compound; space group; system; theory; remark; result; observed
InAlCl6; C2; -; rev-vdW-DF2; -; ΔE_f -1.48 eV atom⁻¹; -
Fe5Pt4Mn; No. 47; -; PBEsol+DMFT; -; "largest screened d-shell local moment in the paramagnetic phase 2.791 μ_B; largest instantaneous d-shell moment m_inst 3.208 μ_B"; -
Hf3Cu; No. 221; -; LAK; doubtful: it includes the strain energy of another functional's geometry; ΔE_f 0.21 eV atom⁻¹; -
Ta2Ru3; No. 12; -; r²SCAN; -; ΔE_f -0.16 eV atom⁻¹; -
CoCuAl; No. 107; uniaxial strain ε = -1.5% along [100]; WC; -; calculated E_gap 0.00 eV; -
W3S5Se; No. 156; -; r2SCAN+D3(BJ); -; hole eff. mass (directional harmonic avg.) 0.736 m₀; -
SrVB4; No. 191; -; MACE-MPA-0 (machine-learned potential); -; ΔE_f -0.30 eV atom⁻¹; -
CdTe; No. 160; -; DFT-LDA; -; "elastic stiffness c33 76.02 GPa; elastic stiffness c44 12.66 GPa; ν_VRH 0.350; longitudinal sound velocity v_l (polycrystalline) 3.309 km/s; transverse sound velocity v_t of the polycrystalline aggregate 1.588 km/s; Debye temperature from elastic constants 164.8 K"; "CdTe (F-43m): longitudinal speed of sound = 3.08 km/s, Debye temperature = 160.8 K (from elastic constants, limit T to 0 K); CdTe (zincblende, F-43m): Poisson's ratio = 0.41, transverse speed of sound = 1.7 km/s (300 K)"
P; R-3m; at 2 GPa; r2SCAN+D3(BJ); doubtful: two programs disagree under rVV10; hole eff. mass (directional harmonic avg.) 1.544 m₀; P (black, Cmce) at ambient pressure: hole mass = 0.26 m_e
Li2BaSiO4; I-42m; -1% biaxial strain in the (100) plane; r2SCAN+rVV10; -; "E_strained − E_unstrained 1.312 meV atom⁻¹; avg. in-plane stress (+ = tension) -1.511 GPa"; -
Sr2LuInTe4; No. 74; C2/m site ordering, fraction of unlike pairs = 62%; PET-OMat-S (machine-learned potential); -; "transverse sound velocity v_t of the polycrystalline aggregate 1.742 km/s; Debye temperature from elastic constants 176.9 K"; -
Ca3Ni8In; R3m; -; r²SCAN; -; "length of lattice vector a 4.976 angstrom; length of lattice vector c 24.51 angstrom; density 6.677 g/cc; average nearest-neighbor distance ⟨d_NN⟩ 2.605 angstrom; minimum first-shell distance around Ni 2.444 angstrom; longest center-to-vertex distance in the Ni coordination polyhedron 2.532 angstrom"; -